Calculated properties

Formula; Space group; Theory; Result
Sr6ZnIn; I4/mmm; r²SCAN; "average QTAIM charge of Sr 0.64 e; average QTAIM charge of Zn -1.62 e; average QTAIM charge of In -2.23 e"
Sc2CoGa; Fm-3m; r²SCAN; "average QTAIM charge of Sc 1.45 e; average QTAIM charge of Co -1.30 e; average QTAIM charge of Ga -1.60 e"
NaLa(NH2)4; Cc; r²SCAN; "average QTAIM charge of Na 0.87 e; average QTAIM charge of La 2.13 e; average QTAIM charge of N -1.39 e; average QTAIM charge of H 0.32 e"
NiRu3P8; P2/m; r²SCAN; "average QTAIM charge of Ni 0.25 e; average QTAIM charge of Ru 0.18 e; average QTAIM charge of P -0.10 e"
Ca6RuGa2; P-62m; r²SCAN; "average QTAIM charge of Ca 1.21 e; average QTAIM charge of Ru -2.89 e; average QTAIM charge of Ga -2.19 e"
ThRhSb; F-43m; r2SCAN+rVV10; "average QTAIM charge of Th 1.76 e; average QTAIM charge of Rh -1.13 e; average QTAIM charge of Sb -0.63 e"
K2Y4Cu4Se9; C2/m; r²SCAN; "average QTAIM charge of K 0.82 e; average QTAIM charge of Y 1.94 e; average QTAIM charge of Cu 0.34 e; average QTAIM charge of Se -1.20 e"
Li3Cr2PaTe6; C2/m; r2SCAN+rVV10; "average QTAIM charge of Li 0.90 e; average QTAIM charge of Cr 0.98 e; average QTAIM charge of Pa 1.89 e; average QTAIM charge of Te -1.09 e"